DFT results

formula	space group	system	functional	remark	result
CaMg6Y	P4/mmm	Zn replacing Mg (site 1 of 2), 1 in 24	r2SCAN meta-GGA	-	density of states within about 0.4 eV of the Fermi level 0.680 states/eV per atom
SnGe3Si10	R3m	neutral Si vacancy (site 4 of 10), 42-atom cell	GFN1-xTB (tight binding)	-	density of states within about 0.4 eV of the Fermi level 0.295 states/eV per atom
TiMoS2Se2	Pm	I replacing S (site 3 of 4), 25% I	MS0	-	density of states within about 0.4 eV of the Fermi level 0.549 states/eV per atom
Pt6ZnSb	Fm-3m	neutral Pt vacancy, 32-atom cell	vdW-DF2	-	density of states within about 0.4 eV of the Fermi level 0.543 states/eV per atom
Pt2AuCu9	P4/mmm	neutral Cu-on-Au antisite, 48-atom cell	v2-sregTM	-	density of states within about 0.4 eV of the Fermi level 0.334 states/eV per atom
Fe2SnBiO6	R3	Ir replacing Fe (3-fold site), 1 in 8	r2SCAN meta-GGA	not the ground state	density of states within about 0.4 eV of the Fermi level 0.259 states/eV per atom; spin polarisation near the Fermi level -99.65 %; net spin moment of the cell 31 μB; largest spin moment on one atom 3.870 μB
ZrIr2Pd	P4/mmm	Hf replacing Zr, 1 in 8	r2SCAN meta-GGA	-	density of states within about 0.4 eV of the Fermi level 0.659 states/eV per atom
Mg2TiIn3S8	R-3m	Bi replacing Mg, 1 in 4	HSE06 hybrid DFT	-	density of states within about 0.4 eV of the Fermi level 0.167 states/eV per atom; spin polarisation near the Fermi level 37.10 %; net spin moment of the cell 2.45 μB; largest spin moment on one atom 0.956 μB
Sc5Ag4In	P4/mmm	neutral vacant Ag site (site 2 of 2), 40-atom cell	r2SCAN-L	-	density of states within about 0.4 eV of the Fermi level 0.979 states/eV per atom
SrMgPt2Zn	I-4m2	neutral Zn on the Pt site, 25-atom cell	DFT (PBEsol)	-	density of states within about 0.4 eV of the Fermi level 0.384 states/eV per atom
Ir4Pt5	I4/mmm	neutral vacant Pt site (next to 4 Ir and 8 Pt), 27-atom cell	MS0	-	density of states within about 0.4 eV of the Fermi level 1.254 states/eV per atom
La3In4Ge	I4/mcm	neutral vacant In site, 32-atom cell	HSE06 hybrid DFT	-	density of states within about 0.4 eV of the Fermi level 0.523 states/eV per atom
In2CuMnS4	I-42m	Tl replacing In, 1 in 8	r2SCAN meta-GGA	doubtful: the cells may differ in a second way, such as a distortion that only some of them made, so their differences needn't come from the stated change	density of states within about 0.4 eV of the Fermi level 0.196 states/eV per atom; spin polarisation near the Fermi level -30.21 %; net spin moment of the cell 19.05 μB
In3Ga3AsSb5	Cm	neutral In interstitial, 36-atom cell	HSE12s	-	density of states within about 0.4 eV of the Fermi level 0.118 states/eV per atom
ordered Ba0.5Ca0.5IrN	P-4m2	neutral N interstitial, 24-atom cell	r2SCAN+SOC	doubtful	density of states within about 0.4 eV of the Fermi level 0.337 states/eV per atom
TaTe2Br2	C2/m	-	rVV10	-	density of states within about 0.4 eV of the Fermi level 0.344 states/eV per atom
Nb2WS5Se	Cm	neutral vacant Nb site, 36-atom cell	rVV10	-	density of states within about 0.4 eV of the Fermi level 0.608 states/eV per atom
Zr7In	Fm-3m	-	DFT-LDA	-	density of states within about 0.4 eV of the Fermi level 1.426 states/eV per atom
Be6NiZn	R-3m	Ga substituting for Be (next to 10 Be, 1 Ni and 3 Zn), 1 in 24	r2SCAN+rVV10	-	density of states within about 0.4 eV of the Fermi level 0.175 states/eV per atom
ZrMo2N3	P63/mcm	B replacing N, 16.7% B	DFT (PBEsol)	-	density of states within about 0.4 eV of the Fermi level 0.344 states/eV per atom
Co4Pt5Cu	P4/mmm	-	r2SCAN+rVV10	-	density of states within about 0.4 eV of the Fermi level 0.765 states/eV per atom; spin polarisation near the Fermi level -57.14 %; largest spin moment on one atom 2.191 μB
Cr3Si-type V3Pt	-	Mo replacing vanadium, 1 in 24	r2SCAN+SOC	-	density of states within about 0.4 eV of the Fermi level 1.139 states/eV per atom
SrAg3Al2	P6/mmm	-	r2SCAN meta-GGA	-	density of states within about 0.4 eV of the Fermi level 0.426 states/eV per atom
NbNiSi	Imma	-	BEEF-vdW	-	density of states within about 0.4 eV of the Fermi level 0.665 states/eV per atom
LaYInGa	P4mm	neutral vacant Y site, 32-atom cell	HSE06 hybrid DFT	-	density of states within about 0.4 eV of the Fermi level 0.475 states/eV per atom
CaY2In9	P4/mmm	-	r2SCAN meta-GGA	-	density of states within about 0.4 eV of the Fermi level 0.432 states/eV per atom
CrFe2GaC	P4/mmm	neutral C vacancy, 30-atom cell	HSE06 hybrid DFT	-	density of states within about 0.4 eV of the Fermi level 0.302 states/eV per atom; spin polarisation near the Fermi level -10.79 %; net spin moment of the cell 47.02 μB; largest spin moment on one atom 2.999 μB
NbSi4C5	I-4m2	neutral C vacancy (site 2 of 3), 50-atom cell	DFT (PBEsol)	doubtful: the cell isn't fully relaxed	density of states within about 0.4 eV of the Fermi level 0.371 states/eV per atom
RuNiCu8Al2	P3m1	neutral Ru on the Cu site (site 8 of 8), 36-atom cell	r2SCAN meta-GGA	-	density of states within about 0.4 eV of the Fermi level 0.531 states/eV per atom
MoIrSi	Pnma	neutral vacant Ir site, 24-atom cell	DFT (PBEsol)	-	density of states within about 0.4 eV of the Fermi level 0.724 states/eV per atom
Ir4Ni4Pd	I4/mmm	-	HSEsol	-	density of states within about 0.4 eV of the Fermi level 0.524 states/eV per atom; spin polarisation near the Fermi level -1.42 %; largest spin moment on one atom 1.042 μB; energy of mixing from Ir4Ni5 and Ir4Pd5 in the I4/mmm structure -108.4 meV/atom
Cr3Au5	Cmmm	Cu replacing Cr (8-fold site), 16.7% Cu	r2SCAN meta-GGA	not the ground state	density of states within about 0.4 eV of the Fermi level 0.485 states/eV per atom; spin polarisation near the Fermi level 34.78 %; net spin moment of the cell 21.66 μB; largest spin moment on one atom 3.978 μB